monolayer MoSSe (S side down) on Nb2CS2
functional: r2SCAN+rVV10
unrelaxed work of separation W_sep: 0.364 J/m2
vertical distance between the monolayer and the surface: 3.08 Å
work function Φ of the contact: 5.78 eV
VL shift on addition of the two-dimensional layer: -0.933 eV

Zr3TiN (C2/m)
functional: DFT-r2SCAN
remark: the magnetic order is undecided
net magnetic moment μ: 0.0 Bohr magnetons per atom

Sc2Si2O7(110) covered by Sn(101)
functional: r2SCAN+rVV10
minimum atom–atom distance between film and substrate: 2.34 Å
interfacial dipole energy: -0.0482 eV

F-43m AlP(100) on Fm-3m SrO(100)
functional: r2SCAN+rVV10 with HSE06 band edges
hole barrier from AlP into SrO: 2.32 eV
electron barrier from SrO into AlP: -0.185 eV

ludwigite-type Ni2GaO2(BO3), (201) face
functional: r2SCAN+U
remark: may be polar
surface energy σ: 1.3 J/m2

YOF(0001) covered by MoO3(100)
functional: r2SCAN+rVV10
work of separation: 0.172 J/m2
minimum atom–atom distance between film and substrate: 2.49 Å
interfacial dipole energy: 8.87e-06 eV

Pnma ZrGe(110) on Fm-3m MgSe(100)
functional: r2SCAN+rVV10 with HSE06 band edges
remark: this method failed a lab check: a barrier's change between two metals on one substrate
n-type Schottky barrier height: 0.769 eV
p-type Schottky barrier height: 1.77 eV

Si(111) covered by CaMoO4(101), coincidence cell 4
functional: r2SCAN+rVV10
minimum atom–atom distance between film and substrate: 1.70 Å

Rh(001) on Pb-terminated PbTiO3(100)
functional: r2SCAN+rVV10
remark: this method failed a lab check: a work of adhesion's change between two substrates
work of separation: 1.36 J/m2
work of adhesion W_ad (at most 2γ_metal): 1.36 J/m2
angle of contact: 124 deg

SiO2(100) (P41212)/BaMgF4(010) heterointerface
functional: r2SCAN+rVV10 with HSE06 band edges
hole barrier from SiO2 into BaMgF4: 0.0556 eV
electron barrier from BaMgF4 into SiO2: -1.85 eV

NaInSe2(10-14)/CdSiAs2(110) heterointerface
functional: r2SCAN+rVV10 with HSE06 band edges
hole barrier from NaInSe2 into CdSiAs2: -1.32 eV
electron barrier from CdSiAs2 into NaInSe2: -0.989 eV

Os3Mg/a-ZrO2 gate stack
functional: DFT-r2SCAN
remark: a learned potential made the glass; this method failed a lab check: effective work function on HfO₂
effective work function (EWF): 3.77 eV

Ta2AlC(0001) covered by Na(110)
functional: r2SCAN+rVV10
work of separation: 1.60 J/m2
minimum atom–atom distance between film and substrate: 3.06 Å
contact potential: -2.16 eV

R-3m BaGeF6(01-12) on Pbcn MgNb2O6(010)
functional: r2SCAN+rVV10
work of separation: 0.821 J/m2
minimum atom–atom distance between film and substrate: 2.04 Å
interfacial dipole energy: -0.563 eV

TaB2(10-11)/SrCuAs(0001) stack
functional: r2SCAN+rVV10 with HSE06 band edges
remark: this method failed a lab check: a barrier's change between two metals on one substrate
n-type Schottky barrier height: 0.785 eV
p-type Schottky barrier height: -0.261 eV

ZnTe(001) covered by La
functional: DFT-r2SCAN
specific interfacial energy: -3.18 J/m2